DFT results

Crystal  Space group  Functional  Result
WRe2B  Cmcm  DFT (r2SCAN)  calculated density 18.71 g cm⁻³; decomposition energy (negative if stable) -34 meV per atom; cohesive energy 7.56 eV atom⁻¹; total DOS at the Fermi energy 0.43 per eV per atom
rhombohedral SbPoI  R3m  HSE06+D3  formation energy from the elements -0.19 eV atom⁻¹
Li3AlW2O9  P3c1  hybrid DFT (HSE06)  calculated direct band gap 4.40 eV; calculated band-gap energy (incl. SOC) 4.28 eV
RaIF  P4/nmm  r2SCAN+rVV10  formation energy from the elements -3.17 eV atom⁻¹